DFT results

divanadium nitride (P-31m, No. 162), O_i diffusion, at the energy maximum along the (001) in-plane migration path, O 4-fold coordinated by V | r²SCAN | nearest O–V separation: 1.85 angstrom | separation of the oxygen atom from the closest ideal O-neighboring vanadium lattice site: 1.38 angstrom | O hop length: 1.47 angstrom